We ran HSE06 on the copper-nitrogen pair (Cu_Zn–N_O) in zincite (zinc oxide) (charge -1, spin 1/2, about C3v symmetry, nucleus: Zn with 4 O at 1.95 to 1.98 Å, 3.25 Å from the atom with the most spin, mean of 3 alike) (remark: the isotropic part lacks core polarization) and found that its principal ⁶⁷Zn hyperfine value (smallest in size) is 1.38 MHz, its principal ⁶⁷Zn hyperfine value (middle in size) is 1.69 MHz and its principal ⁶⁷Zn hyperfine value (largest in size) is 2.45 MHz.
When the manganese-zinc pair (Mn_Ga–Zn_Ga) in wurtzite gallium nitride (charge 0, spin 3/2, about Cs symmetry, nucleus: Zn with 4 N at 2.00 to 2.13 Å, part of the defect, 3.2 Å from the atom with the most spin) is calculated with HSE06 (remark: the isotropic part lacks core polarization), the principal ⁶⁷Zn hyperfine value (smallest in size) is 3.68 MHz, the principal ⁶⁷Zn hyperfine value (middle in size) is 3.88 MHz and the principal ⁶⁷Zn hyperfine value (largest in size) is 3.93 MHz.
We ran HSE06 on Zn on Sn's site next to a vacancy of O in rutile SnO2 [P42/mnm] (charge +1, spin 1/2, about Cs symmetry, nucleus: Zn with 4 O at 1.93 to 2.07 Å, part of the defect, 2.3 Å from the atom with the most spin) (remark: the isotropic part lacks core polarization) and found that its principal ⁶⁷Zn hyperfine value (smallest in size) is -4.11 MHz, its principal ⁶⁷Zn hyperfine value (middle in size) is -4.59 MHz and its principal ⁶⁷Zn hyperfine value (largest in size) is -4.92 MHz.
When Zn on Si's site next to interstitial Cr in diamond cubic Si [Fd-3m] (charge 0, spin 2, about Cs symmetry, nucleus: Zn with 4 Si at 2.28 to 2.53 Å and 1 Cr at 2.45 Å, part of the defect, 2.45 Å from the atom with the most spin) is calculated with HSE06 (remark: the isotropic part lacks core polarization), the principal ⁶⁷Zn hyperfine value (smallest in size) is -0.49 MHz, the principal ⁶⁷Zn hyperfine value (middle in size) is -0.70 MHz and the principal ⁶⁷Zn hyperfine value (largest in size) is -5.12 MHz.